[PET-OMAD-S (machine-learned potential)] MoB4 (#194): Voigt–Reuss–Hill shear modulus = 191.7 GPa, VRH-averaged elastic modulus E = 461.8 GPa, stiffness matrix element C11 = 449.5 GPa, stiffness matrix element C12 = 104.0 GPa, stiffness matrix element C13 = 124.8 GPa, stiffness matrix element C33 = 835.1 GPa
[HSE06+D3(BJ)] AcF2I (#164), under uniaxial strain of -2.4% in the [1-100] direction: min. optical phonon freq. at Γ (imag. as negative) = 35.67 cm⁻¹